Simulation summary

monoclinic Si2S3Se (space group Cm, monoclinic), point defect O_S (site 1 of 3), x_O = 6.67% | HSE06+D3 | calculated widest gap in the density of states around EF: 3.858 eV | calculated energy separation between the highest filled and lowest empty states: 3.858 eV
MgCd2SeTe2 (space group C2) | HSE06 | calculated widest gap in the density of states around EF: 1.262 eV | calculated energy separation between the highest filled and lowest empty states: 1.262 eV
monoclinic CuSO3 (space group C2/m, monoclinic), point defect V_Cu^0, calculated in a cell of 30 atoms | HSE06+D3(BJ) | calculated widest gap in the density of states around EF: 2.184 eV | calculated energy separation between the highest filled and lowest empty states: 0.737 eV | net magnetic moment of the simulation cell (spin only): 1 Bohr magnetons | max. atomic spin moment ms: 0.737 Bohr magnetons
monoclinic Na2HSI (space group P2_1/m, monoclinic), point defect Cl_S, 1 in every 8 substituted | RS-DDH | calculated widest gap in the density of states around EF: 3.809 eV | calculated energy separation between the highest filled and lowest empty states: 3.809 eV | net magnetic moment of the simulation cell (spin only): 1 Bohr magnetons